alpha-germanium, substitutional Ag dopant (Ag(Ge)), at the measured lattice, charge -2, spin 1/2, about Cs symmetry, nucleus: Ge with 3 Ge at 2.41 to 2.45 Å and 1 Ag at 2.43 Å, 3.95 Å from the atom with the most spin, mean of 2 alike by hybrid DFT (HSE06) (remark: probably depends on the cell's size; sensitive to the k-mesh; the isotropic part lacks core polarization) => germanium-73 hyperfine tensor eigenvalue closest to zero -18.2 MHz, intermediate-magnitude principal value of the ⁷³Ge hyperfine tensor -18.8 MHz, ⁷³Ge principal hyperfine coupling constant (largest in magnitude) -26.8 MHz
rutile GeO2 [P42/mnm], F on O's site next to a vacancy of O, charge 0, spin 1/2, about C2v symmetry, nucleus: Ge with 4 O at 1.87 to 1.99 Å, with the most spin, mean of 2 alike by hybrid DFT (HSE06) (remark: the isotropic part lacks core polarization) => germanium-73 hyperfine tensor eigenvalue closest to zero -831 MHz, intermediate-magnitude principal value of the ⁷³Ge hyperfine tensor -831 MHz, ⁷³Ge principal hyperfine coupling constant (largest in magnitude) -844 MHz